Calculated properties

| Compound | Symmetry | Theory | Remark | Result |
|---|---|---|---|---|
| WPd2Ag | P4/mmm, tetragonal | r2SCAN | metallic, and in good metals electrons carry most of the heat | electronic part of the thermal conductivity at 300 K derived from the electrical resistivity via the W–F law 66 W/mK; Pugh's ratio B/G 2.54; speed of sound (longitudinal) 4.55 km s⁻¹; shear sound velocity 2.31 km s⁻¹; average speed of sound 2.59 km s⁻¹; Debye temperature (ΘD) 309 K; κph,min 0.82 W/mK |
| rocksalt ScBi | Fm-3m, cubic | r2SCAN+rVV10 | metallic, and in good metals electrons carry most of the heat | r²SCAN Wiedemann-Franz electronic thermal conductivity κel at 300 K 37 W/mK; Pugh's ratio B/G 1.76; speed of sound (longitudinal) 3.84 km s⁻¹; shear sound velocity 2.18 km s⁻¹; average speed of sound 2.43 km s⁻¹; Debye temperature (ΘD) 242 K; κph,min 0.51 W/mK |
| HfZrCN | R3m | r2SCAN | metallic, and in good metals electrons carry most of the heat | electronic part of the thermal conductivity at 300 K derived from the electrical resistivity via the W–F law 61 W/mK; Pugh's ratio B/G 1.35; speed of sound (longitudinal) 7.13 km s⁻¹; shear sound velocity 4.36 km s⁻¹; average speed of sound 4.81 km s⁻¹; Debye temperature (ΘD) 620 K; κph,min 1.7 W/mK |
| LaMgGa2Al | I-4m2, tetragonal | r2SCAN | metallic, and in good metals electrons carry most of the heat | electronic part of the thermal conductivity at 300 K derived from the electrical resistivity via the W–F law 18 W/mK; Pugh's ratio B/G 1.55; speed of sound (longitudinal) 5.00 km s⁻¹; shear sound velocity 2.94 km s⁻¹; average speed of sound 3.26 km s⁻¹; Debye temperature (ΘD) 350 K; κph,min 0.79 W/mK |